Computed values

zinc monosulfide (P3m1), tin dopant on a sulfur site (Sn_S) (site 8 of 8), 1 in 24 by r2SCAN+D3(BJ) (remark: doubtful: it includes the strain energy of another functional's geometry) => substitution energy 5.05 eV
hafnium titanium carbide Hf2Ti3C4 (C2/m), boron dopant on a carbon site (B_C) (next to 1 Hf and 5 Ti), 1 in 12 by DFT-PBEsol => substitution energy 1.21 eV
zirconium titanium niobium nitride ZrTi2Nb2N5 (I4mm), arsenic dopant on a nitrogen site (As_N) (next to 5 Ti and 1 Zr), 1 in 25 by optPBE-vdW (remark: doubtful: it includes the strain energy of another functional's geometry) => substitution energy 4.16 eV
Mo2STe3 (P-6m2), niobium dopant on a molybdenum site (Nb_Mo) (site 1 of 3), 1 in 12 by rVV10 => substitution energy -1.44 eV
NbTaAsP (Pc), vanadium dopant on a tantalum site (site 1 of 2), 1 in 8 by PET-OMAD-S (machine-learned potential) => substitution energy 0.31 eV
Sr2Pt3NiAl4 (C222), K substituting for Sr, 1 in 6 by DFT-PBEsol => substitution energy 1.88 eV
Sb2AsSe2 (C2/m), Bi substituting for Sb (3-fold site), 1 in 12 by r2SCAN+rVV10 (remark: doubtful: it includes the strain energy of another functional's geometry) => substitution energy -0.13 eV
Hf4ZnGaN2 (P-6m2), Cd substituting for Zn, 1 in 4 by BEEF-vdW => substitution energy 0.37 eV
Y2Pt3PdGa4 (C222), Zn substituting for Ga (site 2 of 3), 1 in 12 by hybrid DFT (HSE06) => substitution energy 0.48 eV
zirconium titanium telluride ZrTiTe4 (P2/m), sodium dopant on a titanium site (Na_Ti), 1 in 4 by HSE06+D3(BJ) => substitution energy 2.39 eV
HfSbS4, phosphorus dopant on a sulfur site (P_S) (next to 2 Hf and 1 Sb) in a sheet, 1 in 24 by DFT (r2SCAN) => substitution energy 2.23 eV
lanthanum titanium antimonide La3TiSb5 (P63/mcm), hafnium dopant on a titanium site (Hf_Ti), 1 in 4 by hybrid DFT (HSE06) => substitution energy -0.31 eV
HgO (P3221), Pd substituting for Hg, 1 in 12 by rVV10 => substitution energy 0.91 eV
cesium octafluororhenate(VII) (P4/nmm), potassium dopant on a cesium site (K_Cs), 1 in 4 by DFT-PBEsol => substitution energy 0.34 eV
yttrium gold silicide YAu2Si2 (I4/mmm), tin dopant on a silicon site (Sn_Si), 1 in 10 by LAK (remark: doubtful: it includes the strain energy of another functional's geometry) => substitution energy 0.71 eV
strontium platinum gallium silicide Sr2Pt4Ga3Si (C222), germanium dopant on a gallium site (Ge_Ga) (4-fold site), 1 in 9 by r2SCAN+SOC (remark: doubtful: it includes the strain energy of another functional's geometry) => substitution energy 0.27 eV
CaScSe2 (P4/mmm), Hf substituting for Ca, 1 in 8 by DFT (LDA) (remark: doubtful: it includes the strain energy of another functional's geometry) => substitution energy 2.09 eV
lanthanum iridium zinc germanide La2Ir4ZnGe3 (P-4m2), mercury dopant on a zinc site (Hg_Zn), 1 in 4 by DFT (r2SCAN) => substitution energy 1.33 eV
zirconium titanium antimonide ZrTi6Sb6 (P6/mmm), hafnium dopant on a titanium site (Hf_Ti), 1 in 12 by BEEF-vdW (remark: doubtful: it includes the strain energy of another functional's geometry) => substitution energy 0.39 eV
platinum palladium nickel silicide PtPd3Ni4Si8 (Pm), aluminum dopant on a nickel site (Al_Ni) (10-fold site), 1 in 8 by BEEF-vdW (remark: doubtful: it includes the strain energy of another functional's geometry) => substitution energy 1.81 eV
Ti3Al (P63/mmc), Ge substituting for Ti, 1 in 18 by hybrid DFT (HSE06) (remark: doubtful: it includes the strain energy of another functional's geometry) => substitution energy -0.48 eV
zirconium copper germanide ZrCuGe (Pnma), titanium dopant on a zirconium site (Ti_Zr), 1 in 8 by hybrid DFT (HSE06) => substitution energy 0.77 eV
wurtz-stannite HgCu2SiS4, vanadium dopant on a silicon site, 1 in 4 by r2SCAN+D3(BJ) (remark: doubtful: it includes the strain energy of another functional's geometry) => substitution energy -0.32 eV
rubidium zinc phosphide RbZn4P3 (R-3m), sulfur dopant on a phosphorus site (S_P) (4-fold site), 1 in 12 by PET-OMat-S (machine-learned potential) => substitution energy -0.71 eV